Simulation summary

r2SCAN on HSE06 geometries gives a pair made of a missing nitrogen atom and gallium incorporated on the aluminum sublattice in 2H-AlN (charge -2, spin 1/2, about Cs symmetry, nucleus: N with 4 Al at 1.86 to 1.94 Å, 3.55 Å from the atom with the most spin, mean of 2 alike) a quadrupole coupling eQVzz/h of ¹⁴N of -0.21 MHz and a net spin on the atom (in its Voronoi cell) of 0.057 electrons.